When a Ga atom (bonded to 4 O; 4.00 Å from the defect) at interstitial H (charge -1; as H on metal; nearest metals Zn at 1.6 Å, In at 2.0 Å, Zn at 3.2 Å, Zn at 3.3 Å and In at 3.7 Å) in low-density a-InGaZnO4 model with ρ = 5.53 g·cm⁻³ is calculated with r2SCAN (remark: not checked against measurements; a learned potential made the glass; usually not the lowest form at this charge; without the cell's charged background, about 0.2 eV higher per unit of positive charge; with the core hole its sign may differ), the initial-state Ga 1s core-level shift (CLS) from the mean Ga binding energy in the defect-free film is 0.09 eV and the Ga 1s binding energy shift in the initial-state approximation, relative to the same atom without the defect is -0.06 eV.